## HCl + GeCl(OH)2(OGeH3) → GeH3(OH) + GeCl2(OH)2 (in water), 1 mol dm⁻³ in pure water, undissociated forms, no explicit solvent
LC-ωPBE-D3(BJ)/SMD//B3LYP-D4 results
remark: checked against only a few measurements
ΔrG(25 °C): -22.9 kJ/mol